DFT-r2SCAN gives intergranular diffusion of Ta in fcc Rh along the (321)[-111] symmetric tilt CSL boundary (Σ7) (remark: this method missed its lab check) a relative stability of substitutional Ta (energy above the lowest-energy Ta state there) of 0.00 eV and an excess energy of the Ta_Rh–V_Rh defect complex over the most favorable Ta state there of 0.98 eV.